Calculated properties

AM05 predicts that the (10-10) facet of LaPdAg2In4 [R-3m, no. 166] (5.4 Å thin film) has a WF of 3.52 eV. PBEsol predicts that the (11-20) surface of Nb3V4Sn2 [P-3m1] (6.7 Å film) has a density of states within about 0.2 eV of the Fermi energy of 1.228 states/eV per atom. rMS-RPBEl predicts that TaRhNi4 [F-43m, no. 216] has a density of states within about 0.4 eV of the Fermi energy of 1.044 states/eV per atom. LDA predicts that a neutral N vacancy (site 1 of 3) in Sc6N5 [C2/m] (33-atom cell, Sc-rich) (remark: doubtful: it includes the strain energy of another functional's geometry) has a defect formation enthalpy ΔH_f of 0.18 eV. optPBE-vdW gives the (100) facet of PtPd5 [C2/m, no. 12] (4.5 Å thin film) a WF of 5.54 eV. HSE06 gives Ti3ZnAl2 [P4/mmm, no. 123] a calculated electronic band gap of 0.00 eV. r2SCAN+rVV10 predicts that a 2D slab of silicon monotelluride (SiTe) [R-3m, no. 166] (2-layer-thick film) has a density of states within about 0.2 eV of the Fermi energy of 0.117 states/eV per atom. HSE12 predicts that the (11-20) facet of CsSrSbBr6 [P312, no. 149] (15.2 Å thin film) (remark: doubtful: the cells may differ in a second way, such as a distortion that only some of them made, so their differences needn't come from the stated change) has a CBM depth below vacuum of 3.29 eV. r2SCAN gives the Ru_Fe^{0} defect in ScRuFe2C [P4/mmm, no. 123] (30 atoms per supercell, pure elements as reference) a defect formation enthalpy ΔH_f of -0.59 eV. r2SCAN+SOC gives the (100) facet of ordered In0.2Al0.8N [I-4, no. 82] (7.1 Å thin film) a specific surface energy of 3.56 J/m2. PET-OMat-S (machine-learned potential) predicts that the (110) facet of L21 TiFe2Si (4.0 Å thin film) has a specific surface energy of 2.37 J/m2. PBEsol predicts that a neutral O vacancy (5-fold site) in Na4NpO5 [I4/m] (30-atom cell) has a M_tot per cell of 5 μ_B. r2SCAN gives Sr6GeO8 [Fm-3m, no. 225] a heat of formation of -2.73 eV per atom. PBEsol predicts that Al3BNAs3 [P1, no. 1] (remark: doubtful: it relaxed to a cell whose proportions differ from the given one's by over 8%) has a calculated electronic band gap of 0.00 eV. LAK gives the (11-20) facet of lithium sulphide (Li2S) [P6_3/mmc, no. 194] (3.9 Å thin film) an ionization energy of 4.98 eV. N12 gives a neutral Sb vacancy (site 1 of 6) in InGaSb2 [Pm] (24-atom cell) a calculated electronic gap between occupied and empty levels of 0.000 eV. PBEsol predicts that Pb substituting for Na (site 2 of 2) in Na3LiI4 [Cmmm] (1 in 12) (remark: doubtful: two programs disagree under PBEsol) has a highest spin moment of any atom of 0.393 μ_B. HISS gives the Ir_Sn^{0} defect (site 2 of 3) in Sr2Ir3AgSn4 [P-4m2, no. 115] (30-atom simulation cell) a density of states within about 0.4 eV of the Fermi energy of 0.481 states/eV per atom. PBEsol gives Ta4SiSe8 [F-43m, no. 216] a density of states within about 0.4 eV of the Fermi energy of 0.566 states/eV per atom. r2SCAN predicts that the (100) facet of Mn2Pd6Ag [C2/m, no. 12] (8.2 Å thin film) (remark: not the ground state) has an average nearest-neighbour interatomic distance of 2.658 Å, a film thickness (nucleus to nucleus) of 6.728 Å and a smallest interatomic separation of 2.624 Å. WC gives a slab model of the (10-11) surface of MgAg3Ga3 (around 13 Å in thickness, indices relative to the ordered structure's axes, outermost Ag exchanged for Zn) a WF of 4.05 eV. r2SCAN predicts that Y2Ni2Sn [P4/mbm, no. 127] has a lattice parameter a of 7.358 Å, a c-axis lattice parameter of 3.650 Å, a density of 6.956 g/cm3, an average nearest-neighbour interatomic distance of 2.697 Å and a smallest interatomic separation of 2.461 Å. LDA gives the Ga_Si defect in tetragonal silicon(IV) sulfide [I-42d, no. 122] (substituted fraction x = 1/8) (remark: doubtful: the moment doesn't fit the electron count, so bands are partly filled on this k-mesh) a M_tot per cell of 0.662 μ_B and a highest spin moment of any atom of 0.046 μ_B. r2SCAN predicts that the Pd_i^{0} defect in PtPd3In4 [R3, no. 146] (32-atom simulation cell) has a maximum displacement of a host atom from its unrelaxed position of 0.403 Å.